Calculated properties

We ran r2SCAN0 on a neutral Se vacancy (site 3 of 3) in PbCd5S3Se3 (No. 8) (supercell of 36 atoms) and found that its theoretical largest E_g near the Fermi energy is 2.613 eV and its theoretical energy gap between occupied and unoccupied states is 2.613 eV.

When a thin (010)-oriented layer of AgInTiS3 (thickness ≈ 8 Å, indices referred to the ordered cell) is calculated with HSE06, the workfunction is 4.16 eV.

When Cr on the Ti site (site 2 of 2) in Ti2WMoC3 (No. 1) (substituted fraction x = 1/8) is calculated with HSE06, the density of electronic states g(E) within roughly 0.4 eV on either side of the Fermi level is 0.281 states/eV per atom.

When the BaAsF(001) surface (No. 63) (4.3-Å-thick slab) is calculated with r2SCAN, the workfunction is 3.50 eV.

We ran r2SCAN+D3(BJ) on a 2D sheet of Sn3S5Se (No. 157) (number of layers: 1) (remark: doubtful) and found that its electron affinity (EA) is 5.08 eV.

We ran r2SCAN on a sheet of GeS (remark: doubtful) and found that its ionisation energy is 6.73 eV.

We ran HSE12 on Ag on the Al site in A15 V3Al (25% Ag substitution) and found that its density of electronic states g(E) within roughly 0.4 eV on either side of the Fermi level is 0.580 states/eV per atom, its spin polarization near the Fermi level is -0.76 %, its net spin magnetization integrated over the cell is 5.946 μB and its max. atomic spin moment m_s is 0.390 μB.

We ran r2SCAN+rVV10 on PdNiTe (No. 62) and found that its E_form is -0.26 eV per atom.

When a thin (010)-oriented layer of GaAl2N3 (~14 Å thick ({110} of the parent cubic lattice)) is calculated with HSE06, the ionisation energy is 6.51 eV.

We ran PBEsol on Au on the Ni site in Ni2Zr2Ge3 (No. 11) (substituted fraction x = 1/8) and found that its substitutional energy is 1.18 eV.

We ran PET-OMat-S (machine-learned potential) on BaMgAg2In2 (No. 164) and found that its K_0 is 40 GPa.

When a neutral Sn vacancy in AuCu4Sn (No. 216) (supercell of 24 atoms) is calculated with HSEsol, the density of electronic states g(E) within roughly 0.4 eV on either side of the Fermi level is 0.286 states/eV per atom.

When the RbAlSbH(11-20) surface (No. 160) (8.7-Å-thick slab) is calculated with HSE06, the electron affinity (EA) is 2.31 eV.

When SrYCuSeTe2 (No. 63) is calculated with vdW-DF3-opt1, the theoretical largest E_g near the Fermi energy is 0.626 eV and the theoretical energy gap between occupied and unoccupied states is 0.626 eV.

We ran r2SCAN+SOC on S on the Si site in C40 WSi2 (5.56% S substitution) and found that its theoretical energy gap between occupied and unoccupied states is 0.000 eV.

We ran PBEsol on F on the Cl site in a sheet of OsO2Cl2 (substituted fraction x = 1/8) (remark: doubtful) and found that its net spin magnetization integrated over the cell is 0.383 μB and its max. atomic spin moment m_s is 0.060 μB.